α-cristobalite SiO2(101) slab terminated by 2.4 Me3SiO and 2.4 OH groups per nm² of surface, O atom (in a molecule with no bond to the surface; bonded to H and S; donating an H bond to O) of intact adsorbed MeSO3H, coverage 0.61 per nm² | HSE06 ΔSCF on r²SCAN+rVV10 geometries (remark: its lab check passed, but had no case like this; one of several forms of this termination) | O 1s core-level binding energy (CLBE, from the surface's pre-adsorption vacuum level, aligned to one measured peak): 538.51 eV | O 1s binding energy shift relative to the substrate peak: 1.28 eV